DFT results

Compound  Case  Method  Remark  ΔE_B(O 1s, initial state) with respect to the pristine-film O average [eV]  O 1s BE shift (initial state only, same atom, defective minus pristine) [eV]
a-InGaZnO4 (cooling rate 270 K/ps)  O atom (bonded to 2 Ga and 1 Zn; 2.33 Å from the defect) at an O vacancy (charge +2; the missing O was bonded to 1 In and 2 Ga; nearest metals Ga at 2.0 Å, In at 2.1 Å, In at 2.8 Å, Ga at 3.0 Å and Ga at 3.1 Å)  r2SCAN meta-GGA  not checked against measurements; a learned potential made the glass; without the cell's charged background, about 0.2 eV higher per unit of positive charge; with the core hole its sign may differ  0.37  0.51
amorphous oxide with a metal composition of In:Ga:Zn = 2:3:1  O atom (bonded to 2 Ga and 1 Zn; 3.61 Å from the defect) at an O vacancy holding two H (charge +2; as one H on metal and a hydroxyl; the missing O was bonded to 2 In and 2 Ga; nearest metals Ga at 1.9 Å, Ga at 2.4 Å, In at 2.5 Å, In at 3.0 Å and In at 3.4 Å)  r2SCAN meta-GGA  not checked against measurements; a learned potential made the glass; without the cell's charged background, about 0.2 eV higher per unit of positive charge; with the core hole its sign may differ  0.09  0.23
amorphous oxide with a metal composition of In:Ga:Zn = 3:2:1  O atom (bonded to 4 In; 3.00 Å from the defect) at interstitial H (charge +1; as a hydroxyl; nearest metals In at 2.6 Å, In at 2.6 Å, Ga at 2.6 Å, Ga at 2.7 Å and In at 3.0 Å)  r2SCAN meta-GGA  not checked against measurements; a learned potential made the glass; without the cell's charged background, about 0.2 eV higher per unit of positive charge; with the core hole its sign may differ  0.18  0.10
amorphous Ga-Zn mixed oxide with a molar Ga-to-Zn ratio of 1:2  O atom (bonded to 1 Ga and 3 Zn; 3.70 Å from the defect) at interstitial H (charge -1; as a hydroxyl; nearest metals Ga at 2.5 Å, Zn at 2.6 Å, Zn at 2.7 Å, Zn at 2.8 Å and Ga at 2.8 Å)  r2SCAN meta-GGA  not checked against measurements; a learned potential made the glass; metals trap two of the electrons, and in HSE06 such forms are almost never as stable as charge +1; without the cell's charged background, about 0.2 eV higher per unit of positive charge; with the core hole its sign may differ  0.03  -0.02
amorphous In-Zn mixed oxide with a molar In-to-Zn ratio of 2:1  O atom (of a hydroxyl; neighbours In at 2.28 Å (which has 6 O), In at 2.36 Å (6 O), In at 2.53 Å (4 O); H at 0.995 Å; 0.99 Å from the defect) at interstitial H (charge -1; as a hydroxyl; nearest metals In at 2.4 Å, In at 2.7 Å, In at 2.7 Å, In at 2.8 Å and Zn at 2.8 Å)  r2SCAN meta-GGA  not checked against measurements; a learned potential made the glass; the structure isn't a minimum in HSE06; it may ionize in a larger cell; metals trap two of the electrons, and in HSE06 such forms are almost never as stable as charge +1; without the cell's charged background, about 0.2 eV higher per unit of positive charge; with the core hole its sign may differ  0.04  0.54
amorphous In-Ga-Zn oxide (In:Ga:Zn = 5:1:6)  O atom (bonded to 3 In and 1 Zn; 3.98 Å from the defect) at an O vacancy holding two H (charge 0; as two H on metals; the missing O was bonded to 4 Zn; nearest metals Zn at 1.9 Å, Zn at 1.9 Å, Zn at 1.9 Å, Zn at 2.2 Å and Ga at 3.5 Å)  r2SCAN meta-GGA  not checked against measurements; a learned potential made the glass; with the core hole its sign may differ  -0.48  -0.10
amorphous Ga-Zn mixed oxide with a molar Ga-to-Zn ratio of 2:1  O atom (bonded to 2 Ga and 1 Zn; 2.55 Å from the defect) at an O vacancy holding two H (charge 0; as two H on metals; the missing O was bonded to 2 Ga and 2 Zn; nearest metals Ga at 2.2 Å, Ga at 2.4 Å, Zn at 2.5 Å, Zn at 2.6 Å and Ga at 3.6 Å)  r2SCAN meta-GGA  not checked against measurements; a learned potential made the glass; with the core hole its sign may differ  -0.01  -0.04
amorphous Ga-Zn oxide (Ga:Zn = 1:5)  O atom (bonded to 1 Ga and 3 Zn; 2.83 Å from the defect) at interstitial H (charge -1; as H on metal; nearest metals Zn at 1.6 Å, Zn at 1.7 Å, Ga at 3.3 Å, Zn at 3.4 Å and Zn at 3.5 Å)  r2SCAN meta-GGA  not checked against measurements; a learned potential made the glass; usually not the lowest form at this charge; includes a lasting rearrangement of the glass; without the cell's charged background, about 0.2 eV higher per unit of positive charge; with the core hole its sign may differ  -0.04  0.09
amorphous-phase Ga2O3  O atom (bonded to 3 Ga; 2.09 Å from the defect) at an O vacancy (charge +2; the missing O was bonded to 3 Ga; nearest metals Ga at 1.4 Å, Ga at 2.0 Å, Ga at 2.3 Å, Ga at 2.7 Å and Ga at 3.3 Å)  r2SCAN meta-GGA  not checked against measurements; a learned potential made the glass; without the cell's charged background, about 0.2 eV higher per unit of positive charge; with the core hole its sign may differ  -0.13  0.67
amorphous oxide with a metal composition of In:Ga:Zn = 1:3:6  O atom (bonded to 2 In and 2 Zn; 2.72 Å from the defect) (the higher in shift of 2 such) at an O vacancy holding two H (charge 0; as two H on metals; the missing O was bonded to 3 In and 1 Zn; nearest metals Zn at 2.3 Å, In at 2.3 Å, In at 2.4 Å, In at 2.5 Å and In at 3.0 Å)  r2SCAN meta-GGA  not checked against measurements; a learned potential made the glass; with the core hole its sign may differ  0.29  0.08
amorphous Ga-Zn mixed oxide with a molar Ga-to-Zn ratio of 5:1  O atom (bonded to 2 Ga and 1 Zn; 3.70 Å from the defect) at interstitial H (charge +1; as a hydroxyl; nearest metals Ga at 2.4 Å, Zn at 2.5 Å, Zn at 2.5 Å, Ga at 2.6 Å and Ga at 2.8 Å)  r2SCAN meta-GGA  not checked against measurements; a learned potential made the glass; without the cell's charged background, about 0.2 eV higher per unit of positive charge; with the core hole its sign may differ  0.34  0.19
amorphous oxide with a metal composition of In:Ga:Zn = 2:1:2  O atom (bonded to 2 In, 1 Ga and 1 Zn; 2.79 Å from the defect) at an O vacancy holding two H (charge 0; as two H on metals; the missing O was bonded to 2 In and 1 Zn; nearest metals Zn at 2.0 Å, In at 2.1 Å, Zn at 2.9 Å, In at 3.1 Å and Zn at 3.4 Å)  r2SCAN meta-GGA  not checked against measurements; a learned potential made the glass; includes a lasting rearrangement of the glass; with the core hole its sign may differ  0.39  0.34